| crystal | symmetry | method | polycrystalline shear modulus in the Voigt-Reuss-Hill approximation [GPa] | VRH-averaged elastic modulus E [GPa] | elastic constant C$_{11}$ [GPa] | elastic constant C$_{12}$ [GPa] | elastic constant C$_{13}$ [GPa] |
|---|---|---|---|---|---|---|---|
| Ge5Si | P31m | GFN1-xTB (tight binding) | 33.47 | 86.68 | 120.7 | 52.73 | 38.43 |